With r2SCAN+U+rVV10, we obtain for yttrium cobalt iodide (Y6CoI11) (No. 2) a largest site-resolved magnetic moment of 1.34 Bohr magnetons, a magnetisation μ_0M of 0.00 T and an energy advantage of parallel spin alignment over the best alternative arrangement of -22.6 meV per magnetic atom.
With r²SCAN, we obtain for AgFe2O4 (P-1) a largest site-resolved magnetic moment of 3.83 Bohr magnetons, a magnetisation μ_0M of 0.00 T and an energy advantage of parallel spin alignment over the best alternative arrangement of -145 meV per magnetic atom.
With r²SCAN, we obtain for ScNbCo2 (Fm-3m) a largest site-resolved magnetic moment of 1.41 Bohr magnetons, a magnetisation μ_0M of 0.40 T, an absolute DOS spin polarization at E_F of 72 % and an energy advantage of parallel spin alignment over the best alternative arrangement of 24 meV per magnetic atom.
Calculations on manganese osmium palladium antimonide (Mn2OsPdSb2) (No. 115) with PBE yield a largest site-resolved magnetic moment of 3.40 Bohr magnetons, a magnetisation μ_0M of 0.63 T, an absolute DOS spin polarization at E_F of 21 % and an energy advantage of parallel spin alignment over the best alternative arrangement of 12 meV per magnetic atom.
With r²SCAN, we obtain for sodium copper oxide (Na4Cu5O10) (No. 12) a largest site-resolved magnetic moment of 0.09 Bohr magnetons, a magnetisation μ_0M of 0.05 T, an absolute DOS spin polarization at E_F of 96 % and an energy advantage of parallel spin alignment over the best alternative arrangement of 8 meV per magnetic atom.
Calculations on MoIBr2 (Cmcm) with r2SCAN+U yield a largest site-resolved magnetic moment of 2.30 Bohr magnetons, a magnetisation μ_0M of 0.00 T and an energy advantage of parallel spin alignment over the best alternative arrangement of -98 meV per magnetic atom.
Calculations on Mn2CoSnN (P4/mmm) with r²SCAN yield a largest site-resolved magnetic moment of 3.13 Bohr magnetons, a magnetisation μ_0M of 0.25 T, an absolute DOS spin polarization at E_F of 28 % and an energy advantage of parallel spin alignment over the best alternative arrangement of -76.5 meV per magnetic atom.
With r2SCAN+U, we obtain for cesium cobalt oxide (Cs2Co2O5) (No. 51) a largest site-resolved magnetic moment of 2.77 Bohr magnetons, a magnetisation μ_0M of 0.00 T and an energy advantage of parallel spin alignment over the best alternative arrangement of -451 meV per magnetic atom.